{"formula": "SrMgCu", "sg": "Immm", "xc": "r2SCAN", "unscreened plasma energy of free electrons [eV]": 4.00, "least unscreened plasma energy over polarisations [eV]": 3.19, "lowest plasmon [eV]": 9.46, "plasmonic quality −ε1/ε2 at 633 nm": 0.83, "sunlight absorbed by an opaque piece [%]": 29, "daylight through a 10 nm film [%]": 37}